Formula  Space group  Case  Method  Remark  Result
Cd3ZnTe4  P-43m, no. 215  zinc-site vacancy (V_Zn)  r2SCAN+rVV10 with HSE06 band edges  further charges may be stable  number of unpaired electrons (q = -1) 1; number of unpaired electrons (q = -2) 0.00
YMo6Te8  R-3, no. 148  neutral molybdenum-site vacancy (V_Mo), Mo-rich  r2SCAN+rVV10  -  formation energy before relaxation 2.16 eV; total magnetic moment change ΔM 0.0 Bohr magnetons
wurtzite AlN  P63mc  Mo on Al's site  HSE06  -  (0/−1) charge transition level above the VBM 4.34 eV; (0/−1) charge transition level below the CBM 1.26 eV
silver metagermanate  P2_12_12_1, no. 19  -  r2SCAN  -  hull distance 15 meV per atom; cohesive energy 4.00 eV per atom; density 6.50 g/cm³
sodium ditellurite  C2/c, no. 15  self-localized electron  r2SCAN  -  energy gain of the trapped state over the delocalized state 0.99 eV; trap level below the conduction band edge 2.68 eV; lattice distortion energy 1.69 eV; migration barrier 0.44 eV
BaAg2SnS4  I222, no. 23  neutral silver-site vacancy (V_Ag), Ag-rich  r2SCAN  -  formation energy before relaxation 0.40 eV
Cu3Au-type VPt3  -  (100) surface plane, half a plane of Pt termination above VPt  r2SCAN  -  displacement of surface platinum atoms away from the middle of the slab -0.34 Å
Sr4As2Te  Fd-3m, no. 227  (100) surface plane, half a plane of Te termination above 2 Sr  r2SCAN+rVV10  -  γ_avg 0.51 J/m²; offset of occupied surface levels above the VB edge 0.33 eV; unoccupied surface-state position below the conduction band edge 0.15 eV; tensile surface stress averaged over both faces and all in-plane directions 0.3 N/m